Calculated properties

RPBE//r2SCAN+rVV10 run on Ge(100)-(2×1):H (one H on each dimer atom) with 4.7 H per nm² replaced by Br, removal of one surface atom as GeBr4(g), 1.28 nm² cell (remark: not checked against measurements; an upper bound) finished: minimum removal energy over the sites sampled, any ligands coming from the surface = 2.97 eV